First-principles data

A 2D sheet of tungsten ditelluride (WTe₂) was studied in r2SCAN, where its N(E) within ~0.2 eV of E_F equals 0.128 states/eV per atom. TiTaNb₂Co₄ (space group #38) was studied in PBE, where its N(E) within ~0.2 eV of E_F equals 0.917 states/eV per atom. antiperovskite Co₃GaN was studied in WC, where its N(E) within ~0.2 eV of E_F equals 0.665 states/eV per atom, its spin polarization near the Fermi level equals -21.62 % and its maximum local spin moment equals 0.797 Bohr magnetons. Within r2SCAN, Ta4NbN5 (space group P-6m2) is found to have a N(E) within ~0.2 eV of E_F of 0.030 states/eV per atom. PtSSe (space group C2/m) (-1.5% uniaxial strain along [001]) was studied in optB88-vdW (remark: doubtful), where its N(E) within ~0.2 eV of E_F equals 0.116 states/eV per atom. A sheet of Ti2Cl3Br3 was studied in PBEsol, where its N(E) within ~0.2 eV of E_F equals 0.451 states/eV per atom, its spin polarization near the Fermi level equals 99.59 % and its maximum local spin moment equals 0.728 Bohr magnetons. Within PBEsol, MnP-type nickel monosilicide (space group #62) (biaxially strained by +1.6% in the (001) plane) is found to have a N(E) within ~0.2 eV of E_F of 0.252 states/eV per atom, a strain energy of 5.477 meV atom⁻¹ and an average in-plane normal stress (+ tensile, − compressive) of 4.550 GPa. Within PBEsol, Co₅Al₂Cu (space group #156) is found to have a N(E) within ~0.2 eV of E_F of 0.820 states/eV per atom, a spin polarization near the Fermi level of -41.40 % and a maximum local spin moment of 1.677 Bohr magnetons. A 2D sheet of tantalum disulfide (TaS₂) (keeping the TaSe₂ lattice) was studied in r2SCAN, where its N(E) within ~0.2 eV of E_F equals 0.632 states/eV per atom. cadmium silicon phosphide (CdSiP₂) (space group #156) was studied in r²SCAN+rVV10, where its N(E) within ~0.2 eV of E_F equals 0.294 states/eV per atom and its mean carrier speed at the Fermi energy equals 3.404 10⁵ m/s. Within PBEsol, La₂CuAl (space group #123) (ε = -1.5% along [001], all other strain components zero) is found to have a N(E) within ~0.2 eV of E_F of 0.876 states/eV per atom and a mean carrier speed at the Fermi energy of 3.187 10⁵ m/s. Ni₃Ag₃Sn₂ (space group #6) (biaxially strained by +1.2% in the (001) plane) was studied in PBEsol, where its N(E) within ~0.2 eV of E_F equals 0.509 states/eV per atom. Within PBEsol, VMoCo₂Si₂ (space group #115) (under 1.5 GPa) (remark: doubtful) is found to have a N(E) within ~0.2 eV of E_F of 0.957 states/eV per atom. Within r2SCAN, SrCaRu₂O₆ (space group #44) (ε = +1.5% along [100], all other strain components zero) is found to have a N(E) within ~0.2 eV of E_F of 0.286 states/eV per atom, a spin polarization near the Fermi level of -99.91 %, a maximum local spin moment of 1.439 Bohr magnetons, a strain energy of 2.086 meV atom⁻¹ and a σ (uniaxial, tension positive) of 4.210 GPa. Within r2SCAN, LiCoSc₂ (space group #225) is found to have a N(E) within ~0.2 eV of E_F of 0.628 states/eV per atom, a mean carrier speed at the Fermi energy of 3.887 10⁵ m/s, a G_H of 24.92 GPa, a VRH-averaged elastic modulus E of 67.63 GPa, an elastic constant C11 of 139.2 GPa and an elastic constant C12 of 48.55 GPa. TaWC₂ (space group #166) (+0.8% uniaxial strain parallel to [11̄00]) was studied in PBEsol, where its N(E) within ~0.2 eV of E_F equals 0.372 states/eV per atom, its mean carrier speed at the Fermi energy equals 7.422 10⁵ m/s, its strain energy equals 1.050 meV atom⁻¹ and its σ (uniaxial, tension positive) equals 3.784 GPa. TiPtSiGe (space group #26) was studied in LAK, where its N(E) within ~0.2 eV of E_F equals 0.489 states/eV per atom. Au₂PtSnO₄ (space group #164) was studied in WC, where its N(E) within ~0.2 eV of E_F equals 0.344 states/eV per atom. Mg₂PdZn (space group #123) (-2% uniaxial strain parallel to [110]) was studied in r2SCAN, where its N(E) within ~0.2 eV of E_F equals 0.291 states/eV per atom. Within PBE, CoAgInSb (space group #31) is found to have a N(E) within ~0.2 eV of E_F of 0.588 states/eV per atom, a spin polarization near the Fermi level of -16.22 % and a maximum local spin moment of 0.602 Bohr magnetons. Within r2SCAN, ZrW2 (space group Fd-3m) (+0.75% biaxial strain in the (001) plane) is found to have a N(E) within ~0.2 eV of E_F of 0.424 states/eV per atom, a strain energy of 1.991 meV atom⁻¹ and an average in-plane normal stress (+ tensile, − compressive) of 2.321 GPa. CaCoNiAs₂ (space group #119) was studied in LAK, where its N(E) within ~0.2 eV of E_F equals 0.315 states/eV per atom, its spin polarization near the Fermi level equals -7.30 % and its maximum local spin moment equals 1.457 Bohr magnetons. Within PBEsol, CoSe (space group P63/mmc) (-1.2% uniaxial strain along [0001]) is found to have a N(E) within ~0.2 eV of E_F of 0.910 states/eV per atom, a strain energy of 1.205 meV atom⁻¹ and a σ (uniaxial, tension positive) of -2.360 GPa. Co₂CrSi Heusler alloy was studied in r2SCAN, where its N(E) within ~0.2 eV of E_F equals 0.453 states/eV per atom, its mean carrier speed at the Fermi energy equals 2.514 10⁵ m/s, its spin polarization near the Fermi level equals 99.98 % and its maximum local spin moment equals 2.046 Bohr magnetons. Within PBEsol, NbTa (space group #166) is found to have a N(E) within ~0.2 eV of E_F of 1.415 states/eV per atom. Rb₂WCl₆ (space group #225) (keeping the Rb₂WBr₆ lattice) was studied in PBE, where its N(E) within ~0.2 eV of E_F equals 1.495 states/eV per atom, its G_H equals 2.14 GPa, its VRH-averaged elastic modulus E equals 5.34 GPa, its elastic constant C11 equals 6.82 GPa, its elastic constant C12 equals 1.84 GPa and its elastic constant C44 equals 1.94 GPa. Within rSCAN, Pd2AuAgZn2 (space group P-6m2) is found to have a N(E) within ~0.2 eV of E_F of 0.266 states/eV per atom. Within r2SCAN, Ba₂TiVS₆ (space group #164) (ε_biax = +2% in the (0001) plane, all other strains zero) (remark: doubtful) is found to have a N(E) within ~0.2 eV of E_F of 0.232 states/eV per atom and a spin polarization near the Fermi level of 46.42 %. Ge₂SiC (space group #115) (biaxially strained by +2% in the (001) plane) was studied in GFN1-xTB (tight binding), where its N(E) within ~0.2 eV of E_F equals 0.083 states/eV per atom, its strain energy equals 6.753 meV atom⁻¹ and its average in-plane normal stress (+ tensile, − compressive) equals 2.965 GPa. Within r2SCAN, InPb₄Te₅ (space group #139) (-3% uniaxial strain parallel to [100]) (remark: doubtful: the k-mesh, or the interpolation on it, may be too coarse) is found to have a N(E) within ~0.2 eV of E_F of 0.144 states/eV per atom. Within PBEsol, NiCuAl (space group Cm) (+2.4% uniaxial strain along [001], other dimensions held) is found to have a N(E) within ~0.2 eV of E_F of 0.515 states/eV per atom. AgCu2Sn (space group F-43m) was studied in r2SCAN, where its N(E) within ~0.2 eV of E_F equals 0.208 states/eV per atom and its mean carrier speed at the Fermi energy equals 12.96 10⁵ m/s.